First-principles data

Task: estimate the optB88-vdW//rev-vdW-DF2 result for MoO2Cl2* → MoO2Cl* + Cl* on Mo(110) precovered with 10.7 H/nm² (surface cell area 1.12 nm²) (remark: the same calculation in rev-vdW-DF2 missed its lab check on clean surfaces' barriers).
Answer: ETS relative to the gas-phase reactant -3.48 eV and change in apparent activation energy relative to the clean surface, both measured from the gas phase 1.00 eV